We ran r2SCAN on HSE06 geometries on Be on Si's site next to F on C's site in 4H-SiC [P63mc] (4H polytype, charge 0, spin 1/2, on the hexagonal site of Si and the quasi-cubic site of C, about C1 symmetry, nucleus: Si with 4 C at 1.84 to 1.91 Å, 3.12 Å from the atom with the most spin) (remark: this charge is never the stable one; the isotropic part lacks core polarization) and found that its isotropic ²⁹Si hyperfine parameter A_iso is -75.6 MHz and its ²⁹Si dipolar hyperfine coupling T (A∥ = a_iso + 2T) is -1.30 MHz. When In on Si's site next to S on Si's site in diamond cubic Si [Fd-3m] (charge 0, spin 1/2, about C3v symmetry, nucleus: Si with 4 Si at 2.35 to 2.37 Å, 3.76 Å from the atom with the most spin, mean of 6 alike) is calculated with PBEsol on HSE06 geometries (remark: probably depends on the cell's size; the isotropic part lacks core polarization), the isotropic ²⁹Si hyperfine parameter A_iso is -15.8 MHz and the ²⁹Si dipolar hyperfine coupling T (A∥ = a_iso + 2T) is -0.79 MHz. When Ga on Si's site next to S on O's site in α-quartz SiO2 [P3221] (charge 0, spin 1/2, about C1 symmetry, nucleus: Si with 3 O at 1.59 to 1.60 Å and 1 S at 2.12 Å, 2.12 Å from the atom with the most spin) is calculated with DFT-HSE06 (remark: the isotropic part lacks core polarization), the isotropic ²⁹Si hyperfine parameter A_iso is 24.9 MHz and the ²⁹Si dipolar hyperfine coupling T (A∥ = a_iso + 2T) is 0.54 MHz. We ran r2SCAN on HSE06 geometries on a vanadium substitutional on Si in beta-Si3N4 (charge -1, spin 1, about Cs symmetry, nucleus: Si with 4 N at 1.68 to 1.74 Å, 3.07 Å from the atom with the most spin) (remark: the isotropic part lacks core polarization) and found that its isotropic ²⁹Si hyperfine parameter A_iso is -8.71 MHz and its ²⁹Si dipolar hyperfine coupling T (A∥ = a_iso + 2T) is -0.76 MHz. When interstitial Co in zinc-blende SiGe [F-43m] (an ordered alloy, charge +1, spin 1, about Td symmetry, nucleus: Si with 4 Ge at 2.40 to 2.44 Å and 1 Co at 2.45 Å, 2.45 Å from the atom with the most spin, mean of 4 alike) is calculated with DFT-HSE06 (remark: the isotropic part lacks core polarization), the isotropic ²⁹Si hyperfine parameter A_iso is -5.58 MHz and the ²⁹Si dipolar hyperfine coupling T (A∥ = a_iso + 2T) is 0.70 MHz. We ran PBEsol on HSE06 geometries on the Si_Hf-F_O associate in zircon-type HfSiO4 (charge +2, spin 1/2, about C1 symmetry, nucleus: Si with 4 O at 1.57 to 1.67 Å, 1.67 Å from the atom with the most spin) (remark: the isotropic part lacks core polarization) and found that its isotropic ²⁹Si hyperfine parameter A_iso is 24.2 MHz and its ²⁹Si dipolar hyperfine coupling T (A∥ = a_iso + 2T) is -0.48 MHz.